Simulation summary

Crystal, Case, Functional, Remark, "Activation barrier for capture of a hole at charge +1, Marcus model [eV]"
α-quartz SiO₂, "cadmium substitutional on silicon, total magnetic moment 4 μB for q = +2 and 3 μB for q = +1, metastable configuration at q = +1", DFT-HSE06, "the same atoms are lower as another defect; the spin is unsure; the carrier changes its orbital on the way; from an extrapolated curve; such barriers missed their lab check, and real ones can be far lower", 0.20